Relaxed structures from a DFT study of these cases, among others:
- the reaction N(surface) + 3 HCl(g) → 3 Cl(surface) + NH3(g) on initially bare AlN(10-10), after replacing 1.1 N per nm² by 3 Cl each
- the reaction N(surface) + 3/2 Cl2(g) → 3 Cl(surface) + 1/2 N2(g) on initially bare AlN(10-10), after replacing 1.1 N per nm² by 3 Cl each
- the removal of one surface atom as AlCl3(g) on initially bare AlN(10-10), after replacing 1.1 N per nm² by 3 Cl each
- the reaction N(surface) + 3 HCl(g) → 3 Cl(surface) + NH3(g) on initially bare AlN(10-10), after replacing 2.2 N per nm² by 3 Cl each
- the reaction N(surface) + 3/2 Cl2(g) → 3 Cl(surface) + 1/2 N2(g) on initially bare AlN(10-10), after replacing 2.2 N per nm² by 3 Cl each
- the removal of one surface atom as AlCl3(g) on initially bare AlN(10-10), after replacing 2.2 N per nm² by 3 Cl each
- the reaction N(surface) + 3 HCl(g) → 3 Cl(surface) + NH3(g) on initially bare AlN(10-10), after replacing 3.2 N per nm² by 3 Cl each
- the reaction N(surface) + 3/2 Cl2(g) → 3 Cl(surface) + 1/2 N2(g) on initially bare AlN(10-10), after replacing 3.2 N per nm² by 3 Cl each

They can include metastable forms and reference structures, such as a clean host or a free molecule. Learned potentials proposed many of the starting structures, and made any amorphous part.

The surface at one coverage (Al48Cl3N47), relaxed in r2SCAN+rVV10 with the first 48 atoms held:
98
Lattice="10.556 0 0 -4.6852 8.7729 0 0 0 28" pbc="T T F"
N 8.3 0.931 2.001
N 0.482 2.393 2
N 3.22 3.856 2
N 5.958 5.318 2
N -1.861 6.78 2
N 0.877 8.242 2
Al 1.306 0.851 2.201
Al 4.044 2.313 2.201
Al 6.782 3.775 2.202
Al -1.037 5.237 2.201
Al 1.701 6.699 2.201
Al 4.439 8.161 2.201
Al 6.656 0.716 2.763
N 3.024 0.928 2.84
Al -1.162 2.178 2.763
N 5.762 2.39 2.84
Al 1.576 3.64 2.763
N -2.057 3.853 2.84
Al 4.313 5.102 2.763
N 0.681 5.315 2.84
Al -3.505 6.564 2.763
N 3.419 6.777 2.84
Al -0.767 8.026 2.763
N -4.399 8.239 2.84
N 6.92 0.221 4.64
N -0.898 1.683 4.64
N 1.84 3.146 4.64
N 4.577 4.608 4.64
N -3.241 6.07 4.64
N -0.503 7.532 4.64
Al -0.009 0.019 4.68
Al 2.728 1.482 4.68
Al 5.466 2.944 4.681
Al -2.352 4.406 4.681
Al 0.386 5.868 4.68
Al 3.124 7.33 4.68
Al 5.277 0.003 5.512
N 1.644 0.218 5.535
Al 8.015 1.465 5.512
N 4.381 1.68 5.535
Al 0.197 2.927 5.512
N 7.119 3.143 5.536
Al 2.934 4.389 5.512
N -0.699 4.605 5.535
Al 5.673 5.851 5.512
N 2.039 6.067 5.535
Al -2.146 7.314 5.512
N 4.777 7.529 5.535
Al 1.369 0.729 7.342
N 8.271 0.96 7.338
Al 4.101 2.204 7.338
N 0.477 2.404 7.33
Al 6.847 3.655 7.343
N 3.212 3.869 7.313
Al -0.997 5.127 7.323
N 5.951 5.328 7.331
Al 1.757 6.594 7.327
N -1.868 6.82 7.338
Al 4.508 8.067 7.323
N 0.863 8.268 7.328
N 0.661 5.32 8.143
N 3.426 6.797 8.143
Al 6.618 0.727 8.248
N 3.023 0.971 8.25
Al -1.181 2.211 8.199
N 5.727 2.414 8.25
Al 1.569 3.679 8.186
N -2.072 3.879 8.214
Al 4.285 5.13 8.186
Al -3.522 6.598 8.199
Al -0.756 8.064 8.248
N -4.413 8.267 8.214
Al 0.335 5.75 9.947
Al 3.25 7.306 9.947
N 6.954 0.167 10.038
Al 2.582 1.471 10.018
N 9.665 1.655 10.046
Al 5.556 3.059 10.018
N 1.855 3.199 10.029
N 4.524 4.624 10.029
N -3.221 6.048 10.046
N -0.477 7.473 10.038
Al -2.321 4.375 10.097
Al 5.87 8.749 10.097
Al 7.934 1.552 10.698
Al 0.148 3.026 10.703
Al 5.617 5.947 10.703
N 1.949 6.234 10.694
Al -2.173 7.43 10.699
N 1.645 0.194 10.848
N 7.139 3.128 10.848
N -0.684 4.563 10.845
N 4.802 7.493 10.845
Al 2.817 4.609 10.956
Al 1.052 7.914 11.074
Cl 4.372 1.697 11.331
Cl 3.035 4.208 13.037
Cl 0.912 8.173 13.174

The surface at one coverage (Al48Cl6N46), relaxed in r2SCAN+rVV10 with the first 48 atoms held:
100
Lattice="10.556 0 0 -4.6852 8.7729 0 0 0 28" pbc="T T F"
N 8.3 0.931 2.001
N 0.482 2.393 2
N 3.22 3.856 2
N 5.958 5.318 2
N -1.861 6.78 2
N 0.877 8.242 2
Al 1.306 0.851 2.201
Al 4.044 2.313 2.201
Al 6.782 3.775 2.202
Al -1.037 5.237 2.201
Al 1.701 6.699 2.201
Al 4.439 8.161 2.201
Al 6.656 0.716 2.763
N 3.024 0.928 2.84
Al -1.162 2.178 2.763
N 5.762 2.39 2.84
Al 1.576 3.64 2.763
N -2.057 3.853 2.84
Al 4.313 5.102 2.763
N 0.681 5.315 2.84
Al -3.505 6.564 2.763
N 3.419 6.777 2.84
Al -0.767 8.026 2.763
N -4.399 8.239 2.84
N 6.92 0.221 4.64
N -0.898 1.683 4.64
N 1.84 3.146 4.64
N 4.577 4.608 4.64
N -3.241 6.07 4.64
N -0.503 7.532 4.64
Al -0.009 0.019 4.68
Al 2.728 1.482 4.68
Al 5.466 2.944 4.681
Al -2.352 4.406 4.681
Al 0.386 5.868 4.68
Al 3.124 7.33 4.68
Al 5.277 0.003 5.512
N 1.644 0.218 5.535
Al 8.015 1.465 5.512
N 4.381 1.68 5.535
Al 0.197 2.927 5.512
N 7.119 3.143 5.536
Al 2.934 4.389 5.512
N -0.699 4.605 5.535
Al 5.673 5.851 5.512
N 2.039 6.067 5.535
Al -2.146 7.314 5.512
N 4.777 7.529 5.535
Al 1.367 0.745 7.315
Al 4.112 2.202 7.334
N 0.445 2.399 7.324
Al 6.843 3.659 7.349
N 3.235 3.866 7.303
Al -0.997 5.117 7.314
N 5.951 5.326 7.348
Al 1.74 6.611 7.298
N -1.879 6.795 7.318
Al 4.501 8.08 7.322
N 0.879 8.301 7.328
N 8.265 0.974 7.379
Al 1.566 3.66 8.142
N 0.678 5.31 8.102
N 3.408 6.783 8.108
N 3.031 0.967 8.211
Al 4.284 5.139 8.197
Al -3.516 6.597 8.242
Al -0.769 8.053 8.197
N -4.393 8.261 8.162
Al 6.64 0.727 8.348
Al 9.379 2.194 8.318
N 5.732 2.438 8.329
N 8.458 3.878 8.255
N 1.865 3.178 9.917
Al 0.34 5.724 9.889
Al 3.178 7.207 9.883
N -0.465 7.434 9.9
Al 2.573 1.459 9.966
Al 5.377 3.123 10.009
Al -2.24 4.548 10.019
Al -4.54 8.756 9.982
N 6.937 0.11 10.121
N -0.812 1.637 10.126
N 4.471 4.729 10.105
N -3.261 6.116 10.11
N 4.718 7.688 10.732
N 1.718 0.172 10.827
N -0.66 4.554 10.795
N 1.924 6.194 10.774
Al 0.234 3.014 10.889
Al 2.712 4.529 10.94
Al -2.038 7.418 10.881
Al 5.583 6.079 11.014
Al 0.951 7.863 11.035
Al 8.488 0.593 11.107
Cl 7.124 3.175 11.34
Cl 4.356 1.741 11.389
Cl 1.747 3.547 12.778
Cl -0.465 7.59 12.804
Cl 5.632 5.59 13.085
Cl 8.169 0.769 13.199

The surface at one coverage (Al48Cl9N45), relaxed in r2SCAN+rVV10 with the first 48 atoms held:
102
Lattice="10.556 0 0 -4.6852 8.7729 0 0 0 28" pbc="T T F"
N 8.3 0.931 2.001
N 0.482 2.393 2
N 3.22 3.856 2
N 5.958 5.318 2
N -1.861 6.78 2
N 0.877 8.242 2
Al 1.306 0.851 2.201
Al 4.044 2.313 2.201
Al 6.782 3.775 2.202
Al -1.037 5.237 2.201
Al 1.701 6.699 2.201
Al 4.439 8.161 2.201
Al 6.656 0.716 2.763
N 3.024 0.928 2.84
Al -1.162 2.178 2.763
N 5.762 2.39 2.84
Al 1.576 3.64 2.763
N -2.057 3.853 2.84
Al 4.313 5.102 2.763
N 0.681 5.315 2.84
Al -3.505 6.564 2.763
N 3.419 6.777 2.84
Al -0.767 8.026 2.763
N -4.399 8.239 2.84
N 6.92 0.221 4.64
N -0.898 1.683 4.64
N 1.84 3.146 4.64
N 4.577 4.608 4.64
N -3.241 6.07 4.64
N -0.503 7.532 4.64
Al -0.009 0.019 4.68
Al 2.728 1.482 4.68
Al 5.466 2.944 4.681
Al -2.352 4.406 4.681
Al 0.386 5.868 4.68
Al 3.124 7.33 4.68
Al 5.277 0.003 5.512
N 1.644 0.218 5.535
Al 8.015 1.465 5.512
N 4.381 1.68 5.535
Al 0.197 2.927 5.512
N 7.119 3.143 5.536
Al 2.934 4.389 5.512
N -0.699 4.605 5.535
Al 5.673 5.851 5.512
N 2.039 6.067 5.535
Al -2.146 7.314 5.512
N 4.777 7.529 5.535
Al 1.36 0.763 7.304
Al 4.113 2.215 7.319
N 0.455 2.424 7.337
Al 6.846 3.654 7.344
N 3.211 3.869 7.316
Al -0.994 5.125 7.319
N 5.958 5.316 7.316
Al 1.744 6.605 7.304
N -1.868 6.794 7.316
Al 4.477 8.09 7.305
N 0.867 8.281 7.337
N 8.267 0.994 7.353
N 3.406 6.787 8.108
N -4.4 8.255 8.108
N 3.043 0.95 8.174
Al 1.569 3.648 8.249
Al 4.293 5.145 8.192
N 0.652 5.311 8.174
Al 7.027 6.605 8.192
Al -0.77 8.037 8.249
Al 6.652 0.717 8.338
Al -1.161 2.181 8.338
N 5.739 2.433 8.308
N -2.08 3.895 8.308
Al 2.676 1.48 9.889
Al 0.416 5.91 9.889
Al 3.16 7.221 9.893
Al -4.625 8.701 9.893
Al 5.344 3.134 9.97
N 1.892 3.155 10.029
Al -2.442 4.613 9.97
N 4.509 4.744 10.03
N 7.24 6.202 10.03
N -0.54 7.494 10.029
N 6.958 0.123 10.064
N -0.838 1.597 10.064
N 1.593 0.391 10.827
N 1.923 6.205 10.827
N 4.697 7.678 10.779
Al 2.794 4.546 11.112
Al 5.549 6.083 11.143
Al -2.198 7.518 11.112
Al 8.485 0.585 11.198
Al 0.611 2.123 11.236
Al 1.03 7.985 11.236
Cl 4.391 1.713 11.358
Cl 7.078 3.219 11.382
Cl -0.731 4.615 11.359
Cl 1.751 3.324 12.881
Cl 4.279 5.131 12.854
Cl -3.508 6.609 12.854
Cl -0.601 7.706 12.882
Cl 7.025 0.03 12.961
Cl -0.797 1.49 12.961

The surface at one coverage (Al48Cl12N44), relaxed in r2SCAN+rVV10 with the first 48 atoms held:
104
Lattice="10.556 0 0 -4.6852 8.7729 0 0 0 28" pbc="T T F"
N 8.3 0.931 2.001
N 0.482 2.393 2
N 3.22 3.856 2
N 5.958 5.318 2
N -1.861 6.78 2
N 0.877 8.242 2
Al 1.306 0.851 2.201
Al 4.044 2.313 2.201
Al 6.782 3.775 2.202
Al -1.037 5.237 2.201
Al 1.701 6.699 2.201
Al 4.439 8.161 2.201
Al 6.656 0.716 2.763
N 3.024 0.928 2.84
Al -1.162 2.178 2.763
N 5.762 2.39 2.84
Al 1.576 3.64 2.763
N -2.057 3.853 2.84
Al 4.313 5.102 2.763
N 0.681 5.315 2.84
Al -3.505 6.564 2.763
N 3.419 6.777 2.84
Al -0.767 8.026 2.763
N -4.399 8.239 2.84
N 6.92 0.221 4.64
N -0.898 1.683 4.64
N 1.84 3.146 4.64
N 4.577 4.608 4.64
N -3.241 6.07 4.64
N -0.503 7.532 4.64
Al -0.009 0.019 4.68
Al 2.728 1.482 4.68
Al 5.466 2.944 4.681
Al -2.352 4.406 4.681
Al 0.386 5.868 4.68
Al 3.124 7.33 4.68
Al 5.277 0.003 5.512
N 1.644 0.218 5.535
Al 8.015 1.465 5.512
N 4.381 1.68 5.535
Al 0.197 2.927 5.512
N 7.119 3.143 5.536
Al 2.934 4.389 5.512
N -0.699 4.605 5.535
Al 5.673 5.851 5.512
N 2.039 6.067 5.535
Al -2.146 7.314 5.512
N 4.777 7.529 5.535
Al 1.337 0.748 7.312
Al 4.12 2.219 7.314
N 0.478 2.41 7.328
Al 6.854 3.696 7.317
N 3.226 3.874 7.341
N 5.913 5.344 7.296
N -1.888 6.78 7.297
Al 4.478 8.046 7.34
N 0.893 8.273 7.328
N 8.297 0.953 7.353
Al -0.942 5.117 7.367
Al 1.74 6.554 7.374
N 3.022 0.889 8.133
N 0.674 5.319 8.126
Al -0.775 8.015 8.075
Al 6.653 0.736 8.242
Al -1.147 2.214 8.227
N 5.792 2.42 8.186
Al 1.539 3.737 8.228
Al 7.027 6.586 8.194
N 6.123 8.28 8.245
N 8.486 3.855 8.283
Al 4.286 5.134 8.252
N 3.397 6.83 8.328
Al 2.807 1.471 9.845
Al 5.524 2.991 9.93
N 7.192 6.011 9.876
N 1.869 3.061 9.976
Al 8.042 4.462 10.015
Al 5.748 8.729 10.011
N 6.917 0.272 10.126
N -0.849 1.7 10.071
N 4.595 4.615 10.06
Al 3.113 7.354 10.131
Cl -0.456 7.444 10.224
N 4.303 1.9 10.725
Al 5.684 5.937 10.796
Al 8.04 1.553 10.906
Al 0.37 2.818 11.001
Al 5.29 0.416 11.137
N 7.042 3.127 11.052
Al 3.267 3.744 11.073
N 4.761 7.551 11.081
Cl 1.713 0.12 11.238
Cl 2.1 5.853 11.404
Cl -0.844 4.638 11.461
Al 6.459 3.543 12.819
Cl 6.685 5.743 12.85
Cl 8.605 1.186 12.99
Cl 1.191 2.816 12.985
Al 4.787 7.87 13.009
Cl 5.411 0.05 13.194
Cl 4.239 3.651 13.157
Cl 3.477 6.774 14.218
Cl -4.109 8.477 14.196
Cl 7.091 3.151 14.772
